In₅GaN₆ (Cm) / r²SCAN / a-axis lattice constant 12.81 Å / unit cell dimension b 3.481 Å / lattice constant c 8.260 Å